Calculated properties

Compound & System & Functional & Remark & Result \\
\hline
vapor-phase ligand metathesis of BBr$_{3}$ with TiCl$_{4}$ giving BBr$_{2}$Cl and TiBrCl$_{3}$ & - & r2SCAN-D4//ωB97X-D3(BJ) & not checked against measurements & TS enthalpy at 298 K relative to separated reactants (singlet pathway, step 2 of 2) 26.5 kJ/mol \\
the gas-phase oxidative addition Ru(Me-amd)2(CO) + HI → RuH(Me-amd)2I(CO) & Me-amd: N,N'-dimethylacetamidinate & r2SCAN-D4//ωB97X-D3(BJ) & the same calculation in ωB97M-V missed its lab check on activation energies & TS enthalpy at 298 K relative to separated reactants (singlet pathway, step 2 of 2) -75.8 kJ/mol \\
vapor-phase ligand metathesis of MoI$_{4}$ with BCl$_{3}$ giving MoClI$_{3}$ and BCl$_{2}$I & - & r2SCAN-D4//ωB97X-D3(BJ) & not checked against measurements & TS enthalpy at 298 K vs. separated reactants (triplet path, step 2 of 2) 47.1 kJ/mol \\
gas-phase ligand exchange Mo((CH3)3CN)2Cl2 + AlH3 → MoH((CH3)3CN)2Cl + AlH2Cl & - & PW6B95-D3(BJ)//ωB97X-D3(BJ) & not checked against measurements & TS enthalpy at 298 K relative to separated reactants (singlet pathway, step 2 of 2) -111.3 kJ/mol \\
gas-phase ligand exchange Pt(CH$_{3}$)$_{2}$(cod) + AlI$_{3}$ → Pt(CH$_{3}$)(cod)I + Al(CH$_{3}$)I$_{2}$ & cod: 1,5-cyclooctadiene & r2SCAN-D4//ωB97X-D3(BJ) & not checked against measurements; the saddle lies below the separated products; part of the path wasn't followed, so the barrier may be higher & 298 K enthalpy of the transition structure on the singlet PES relative to infinitely separated reactants -53.7 kJ/mol \\
gas-phase ligand exchange Ni(CH2CHCH2)Cp + Al(C2H5)3 → Ni(C2H5)Cp + Al(CH2CHCH2)(C2H5)2 & - & r2SCAN-D4//ωB97X-D3(BJ) & not checked against measurements; spin-contaminated & TS enthalpy at 298 K relative to separated reactants (singlet pathway, step 2 of 2) 88.7 kJ/mol \\
gas-phase oxygen transfer Rh(EtCp) + N2O → RhO(EtCp) + N2 & - & r2SCAN-D4//ωB97X-D3(BJ) & the same calculation in ωB97M-V missed its lab check on activation energies; spin-contaminated; part of the path wasn't followed, so the barrier may be higher; a far lower saddle may exist & 298 K enthalpy of the transition structure on the singlet PES relative to infinitely separated reactants -33.6 kJ/mol \\
vapor-phase ligand metathesis of NbI$_{5}$ with Al(C$_{2}$H$_{5}$)$_{3}$ giving Nb(C$_{2}$H$_{5}$)I$_{4}$ and Al(C$_{2}$H$_{5}$)$_{2}$I & - & ωB97M-V//ωB97X-D3(BJ) & not checked against measurements; one step's saddle wasn't found in DFT & TS enthalpy at 298 K relative to separated reactants (singlet pathway, step 1 of 2) -29.7 kJ/mol \\